With HSE06-D3//r2SCAN+rVV10, we obtain for InMe3 adsorbed on Ge(100)-(2×1), with one Cl on each dimer atom (coverage 0.78 per nm², intact) (remark: not checked against measurements; at best metastable, as a reacted form is lower in r2SCAN+rVV10) an Ead (negative values indicate attraction to the surface) of -0.47 eV.